When a surface O atom (bonded to Si, and to Hf of the adsorbate; 0.3 Å below the adsorbate-free surface's top heavy atom) beside the adsorbed product of the step O-Hf(NEtMe)3* + iPrOH → O-Hf(NEtMe)2(OiPr)* + HNEtMe (earlier: Hf(NEtMe)4 binds at O-H and loses NEtMe as HNEtMe) on silanol-terminated SiO2 (α-cristobalite, (101) face) with 4.9 single ≡Si–OH sites per nm² (coverage 0.61 per nm²) is calculated with HSE06 ΔSCF on r2SCAN+rVV10 geometries (remark: its lab check passed, but had no case like this; the product may have lower forms), the binding energy E_b of the oxygen 1s level with respect to the vacuum level of the surface without adsorbates (calibrated to one measured line) is 536.35 eV and the ΔE_B(O 1s) relative to the substrate line is -1.60 eV.
When an O atom (in CHO2; bonded to C, and to Hf of the surface; one of 2 alike) of reacted HCOOH (split into CHO2 (on Hf) and H (on O)) on bare (-111) surface of monoclinic HfO2 (coverage 0.76 per nm²) is calculated with r2SCAN ΔSCF on r2SCAN+rVV10 geometries (remark: its lab check passed, but had no case like this; other products may be lower), the binding energy E_b of the oxygen 1s level with respect to the vacuum level of the surface without adsorbates (calibrated to one measured line) is 537.72 eV, the ΔE_B(O 1s) relative to the substrate line is 2.24 eV, the initial-state contribution to the O 1s core-level shift relative to the substrate peak is 1.03 eV and the core-hole screening contribution to the O 1s BE shift relative to the substrate signal is 1.21 eV.
When a surface O atom (bonded to H and Al, and to Ge of the adsorbate; 0.1 Å below the adsorbate-free surface's top heavy atom) beside intact adsorbed GeCl4 on amorphous Al2O3 with 7.2 OH per nm² (coverage 0.90 per nm²) is calculated with PBEsol ΔSCF on r2SCAN+rVV10 geometries (remark: its lab check passed, but had no case like this; one small patch, and a learned potential made the glass; the surface is metastable, as it has a lower form; a bond of the surface opens), the binding energy E_b of the oxygen 1s level with respect to the vacuum level of the surface without adsorbates (calibrated to one measured line) is 537.59 eV and the ΔE_B(O 1s) relative to the substrate line is 1.55 eV.
When an O atom (bonded to C, and to Ru of the surface) of intact adsorbed HCOOH on Ru(0001)-(2×2) with 0.25 ML of O in hcp sites (coverage 0.99 per nm²) is calculated with RPBE ΔSCF on r2SCAN+rVV10 geometries, the O 1s binding energy (referenced to the Fermi level, calibrated to one measured line) is 532.12 eV.
We ran r2SCAN ΔSCF on r2SCAN+rVV10 geometries on an O atom (in C2HF3O2; bonded to C, and to Si of the surface) of reacted CF3COOH (inserted into a surface Si-Si bond) on H-terminated Si(100)-(2×1) (one H per dimer atom) (coverage 0.85 per nm²) (remark: other products may be lower) and found that its binding energy E_b of the oxygen 1s level with respect to the vacuum level of the surface without adsorbates (calibrated to one measured line) is 536.78 eV.
We ran LAK ΔSCF on r2SCAN geometries on an O atom (bonded to 3 Hf at 2.08 to 2.21 Å; 2.0 Å from the defect's centre; 5.0 Å into the amorphous HfO2 from the electrode's outer plane) at an O vacancy (4.2 Å into the amorphous HfO2 from the electrode's outer plane) in a stack of TiN(001)/a-HfO2/TiN(001) (+5.2 O/nm²) (remark: atoms' shifts narrowly missed their lab check; one small model of the interface; the stack has a lower, rebuilt form; includes a wider rearrangement of the stack; the oxide's binding energies are probably too high) and found that its O 1s binding energy relative to the Fermi level, calibrated to one measured line is 530.17 eV.
We ran LAK ΔSCF on r2SCAN geometries on an O atom (bonded to 3 Al at 1.78 to 1.91 Å; 3.7 Å into the amorphous Al2O3 from the electrode's outer plane) in a stack of a-Al2O3 between two W(110) contacts (6.2 extra O/nm²) (remark: atoms' shifts narrowly missed their lab check; one small model of the interface; the stack has a lower, rebuilt form; the oxide's binding energies are probably too high) and found that its O 1s binding energy relative to the Fermi level, calibrated to one measured line is 531.66 eV.